Computed values

RbPdH<sub>3</sub> (P6<sub>3</sub>/mmc)
functional: DFT-r2SCAN
imaginary dielectric function ε<sub>2</sub> (interband only) at 0.5 eV: 1.8
imaginary dielectric function ε<sub>2</sub> (interband only) at 0.75 eV: 0.26
imaginary dielectric function ε<sub>2</sub> (interband only) at 1 eV: 0.17
imaginary dielectric function ε<sub>2</sub> (interband only) at 1.25 eV: 0.15
imaginary dielectric function ε<sub>2</sub> (interband only) at 1.5 eV: 0.14
imaginary dielectric function ε<sub>2</sub> (interband only) at 2 eV: 0.15